First-principles data

Formula	Symmetry	Theory	Result
LiPb2InO6	R3	r²SCAN	average Bader volume of Li 3.3 Å³; average Bader volume of Pb 14.4 Å³; average Bader volume of In 11.9 Å³; average Bader volume of O 14.0 Å³
monoclinic indium titanium tantalum sulfide In2TiTa2S6	C2/m, monoclinic	r²SCAN	average Bader volume of In 29.6 Å³; average Bader volume of Ti 9.0 Å³; average Bader volume of Ta 12.7 Å³; average Bader volume of S 24.8 Å³
Ba3RhIn3	C2/m	r²SCAN	average Bader volume of Ba 32.2 Å³; average Bader volume of Rh 28.8 Å³; average Bader volume of In 38.9 Å³
triclinic C14H18Fe	P-1, triclinic	r²SCAN+rVV10	average Bader volume of Fe 10.5 Å³; average Bader volume of C 9.3 Å³; average Bader volume of H 6.9 Å³
monoclinic rubidium tantalum iodide Rb2TaI8	C2/m, monoclinic	r²SCAN+rVV10	average Bader volume of Rb 30.1 Å³; average Bader volume of Ta 14.4 Å³; average Bader volume of I 50.0 Å³
trigonal Fe3O14Si2Sr3Ta	P321, trigonal	r²SCAN+U	average Bader volume of Sr 17.3 Å³; average Bader volume of Fe 8.8 Å³; average Bader volume of Ta 8.9 Å³; average Bader volume of Si 2.9 Å³; average Bader volume of O 15.4 Å³
monoclinic C3Ge3Sc2V4	C2/c, monoclinic	r²SCAN	average Bader volume of Sc 10.0 Å³; average Bader volume of V 9.4 Å³; average Bader volume of Ge 20.5 Å³; average Bader volume of C 12.3 Å³
monoclinic barium iron germanide BaFeGe2	C2/m, monoclinic	r²SCAN	average Bader volume of Ba 26.0 Å³; average Bader volume of Fe 15.8 Å³; average Bader volume of Ge 25.5 Å³
monoclinic AgAs3Cu4O12	C2/c, monoclinic	r²SCAN+U	average Bader volume of Ag 18.1 Å³; average Bader volume of Cu 10.4 Å³; average Bader volume of As 7.5 Å³; average Bader volume of O 13.3 Å³
triclinic Ca2CuO8P2	P-1, triclinic	r²SCAN+U	average Bader volume of Ca 12.4 Å³; average Bader volume of Cu 11.4 Å³; average Bader volume of P 2.7 Å³; average Bader volume of O 15.6 Å³
orthorhombic ScCo6Ga5 intermetallic	Cmmm, orthorhombic	r²SCAN	average Bader volume of Sc 9.2 Å³; average Bader volume of Co 12.7 Å³; average Bader volume of Ga 12.2 Å³
tetragonal Pd12AgBi3 intermetallic	P4/mmm, tetragonal	r²SCAN	average Bader volume of Pd 16.5 Å³; average Bader volume of Ag 15.5 Å³; average Bader volume of Bi 18.5 Å³
trigonal O6TaTeTl	P312, trigonal	r²SCAN	average Bader volume of Tl 31.8 Å³; average Bader volume of Ta 9.3 Å³; average Bader volume of Te 8.7 Å³; average Bader volume of O 16.2 Å³
hexagonal YAgZn4 intermetallic	P6/mmm, hexagonal	r²SCAN	average Bader volume of Y 16.3 Å³; average Bader volume of Ag 19.1 Å³; average Bader volume of Zn 17.4 Å³
triclinic Pd5Pt2Ag2 intermetallic	P-1, triclinic	r²SCAN	average Bader volume of Pd 15.2 Å³; average Bader volume of Pt 17.0 Å³; average Bader volume of Ag 14.7 Å³
orthorhombic sodium strontium indium iodide NaSrInI4	Imma, orthorhombic	r²SCAN+rVV10	average Bader volume of Na 11.0 Å³; average Bader volume of Sr 21.0 Å³; average Bader volume of In 31.5 Å³; average Bader volume of I 56.0 Å³
monoclinic AlCSiY2	P2_1/m, monoclinic	r²SCAN	average Bader volume of Y 15.9 Å³; average Bader volume of Al 10.2 Å³; average Bader volume of Si 35.2 Å³; average Bader volume of C 21.0 Å³
cubic MgZrRuSn intermetallic	F-43m, cubic	r²SCAN	average Bader volume of Mg 5.6 Å³; average Bader volume of Zr 16.0 Å³; average Bader volume of Ru 24.9 Å³; average Bader volume of Sn 24.7 Å³
tetragonal Sr2AgSn8 intermetallic	P4/mmm, tetragonal	r²SCAN	average Bader volume of Sr 19.1 Å³; average Bader volume of Ag 20.7 Å³; average Bader volume of Sn 31.1 Å³
SrZnMn(PO4)2	P-1	r²SCAN+U	average Bader volume of Sr 17.2 Å³; average Bader volume of Zn 10.0 Å³; average Bader volume of Mn 10.0 Å³; average Bader volume of P 2.8 Å³; average Bader volume of O 14.5 Å³
monoclinic copper sulfide Cu2S	P2_1, monoclinic	r²SCAN	average Bader volume of Cu 14.1 Å³; average Bader volume of S 20.8 Å³
rhombohedral potassium thallium scandium oxide K4Tl3ScO8	R-3m, rhombohedral	r²SCAN	average Bader volume of K 17.7 Å³; average Bader volume of Tl 16.3 Å³; average Bader volume of Sc 8.8 Å³; average Bader volume of O 14.4 Å³
rhombohedral CaY3Cu4 intermetallic	R-3m, rhombohedral	r²SCAN	average Bader volume of Ca 14.0 Å³; average Bader volume of Y 17.0 Å³; average Bader volume of Cu 25.6 Å³
Ag2Mn3Br8	R-3m	r²SCAN+U+rVV10	average Bader volume of Ag 22.1 Å³; average Bader volume of Mn 12.1 Å³; average Bader volume of Br 33.2 Å³
monoclinic Fr2Li2P2Se6	C2/m, monoclinic	r²SCAN+rVV10	average Bader volume of Fr 43.6 Å³; average Bader volume of Li 4.0 Å³; average Bader volume of P 14.8 Å³; average Bader volume of Se 39.5 Å³
DyFe4Ge2	P42/mnm	r²SCAN	average Bader volume of Dy 16.4 Å³; average Bader volume of Fe 13.1 Å³; average Bader volume of Ge 18.6 Å³
tetragonal lanthanum cerium molybdenum oxide LaCeMo2O8	I-4, tetragonal	r²SCAN+U	average Bader volume of La 17.5 Å³; average Bader volume of Ce 16.9 Å³; average Bader volume of Mo 11.2 Å³; average Bader volume of O 14.0 Å³
monoclinic C8H12I2Se	C2/c, monoclinic	r²SCAN+rVV10	average Bader volume of C 8.1 Å³; average Bader volume of H 6.4 Å³; average Bader volume of Se 28.0 Å³; average Bader volume of I 45.4 Å³
monoclinic BrClCsCu2I	P2_1/m, monoclinic	r²SCAN+rVV10	average Bader volume of Cs 37.9 Å³; average Bader volume of Cu 13.9 Å³; average Bader volume of I 39.7 Å³; average Bader volume of Br 36.4 Å³; average Bader volume of Cl 30.5 Å³
monoclinic AsO3Y	P2_1/m, monoclinic	r²SCAN	average Bader volume of Y 12.7 Å³; average Bader volume of As 11.7 Å³; average Bader volume of O 12.8 Å³
cubic barium vanadium oxide BaVO3	Pm-3m, cubic	r²SCAN+U	average Bader volume of Ba 19.5 Å³; average Bader volume of V 7.0 Å³; average Bader volume of O 11.5 Å³
cubic magnesium antimonide Mg3Sb	Pm-3m, cubic	r²SCAN	average Bader volume of Mg 12.5 Å³; average Bader volume of Sb 51.8 Å³